DFT results

SiSn (space group Fm-3m, #225) / PW91 / D(E) averaged from about 0.2 eV below to about 0.2 eV above EF 0.549 states/eV per atom / mean Fermi speed 12.82 10⁵ m/s / polycrystalline shear modulus in the Voigt-Reuss-Hill approximation 23.20 GPa / modulus of elasticity (Hill average) 61.99 GPa / energy per atom referenced to the P3m1 structure 219.9 meV atom⁻¹ / Poisson's ratio νH in the Hill approximation 0.336
CoPbH3 (cobalt lead hydride) (space group Cmcm, #63) / rVV10 / longest Co–neighbour distance in the first coordination sphere 1.652 angstrom
BiNbSe4 (bismuth niobium selenide) (space group P-6m2, #187) / PET-OMAD-S (machine-learned potential) (remark: doubtful: it includes the strain energy of another functional's geometry) / ΔEf -0.37 eV atom⁻¹
Bi3STe2 (space group P-3m1, #164) / PBE+D3(BJ) / bulk modulus B0 39 GPa
NaCuS (sodium copper sulfide) (space group P4/nmm, #129) / r²SCAN / cell volume per atom 16.7 Å3/atom
Li5CrF8 (lithium chromium fluoride) (space group R-3m, #166) / PBE+U / net spin moment 0.21 μ_B/atom
Sr2TiSnO6 (strontium titanium tin oxide) (space group I4/m, #87) / AM05 / theoretical E_gap 3.00 eV
intermetallic CuCoAl2 (space group P4/mmm, #123), at the lattice parameters of TiCoAl2 / WC / D(E) averaged from about 0.2 eV below to about 0.2 eV above EF 0.660 states/eV per atom / mean Fermi speed 4.162 10⁵ m/s
Zr2HfTiO8 (zirconium hafnium titanium oxide) (space group P1, #1), +0.5% equibiaxial strain in (100) / DFT-LDA / longest Zr–neighbour distance in the first coordination sphere 2.232 angstrom / εzz (z normal to the (100) plane) -0.346 %
W3MoSe8 (tungsten molybdenum selenide) (space group Imm2, #44), +3% [001] uniaxial strain / rVV10 / theoretical lowest direct band-gap energy E_dir 1.167 eV
Zr3Nb3C4 (space group P3m1) / PET-OMAD-S (machine-learned potential) / ΔEf -0.59 eV atom⁻¹
Ag6AsO8P (space group P23, #195) / GGA-PBE / cell volume per atom 14.8 Å3/atom
zirconium diselenide (ZrSe2) (space group P-3m1, #164) / PBE+D3(BJ) / energy per atom referenced to the P42/nmc structure -241.7 meV atom⁻¹
intermetallic MgMnSc2 (space group Pmm2, #25), at 8 GPa / GGA-PBEsol / net spin moment 0.43 μ_B/atom
CsCl-type AlSc, +1.2% equibiaxial strain in (001) / GGA-PBEsol / density ρ 3.179 g/cc / mean NN distance 2.901 angstrom / distance from aluminum to the closest atom in its first coordination shell 2.901 angstrom / longest Al–neighbour distance in the first coordination sphere 2.901 angstrom / εzz (z normal to the (001) plane) -1.689 %
TiNb3Al2C2 (space group P-3m1), +2% biaxial strain in the (0001) plane, other dimensions held / GGA-PBE / mean NN distance 2.364 angstrom / distance from titanium to the closest atom in its first coordination shell 2.144 angstrom / longest Ti–neighbour distance in the first coordination sphere 2.144 angstrom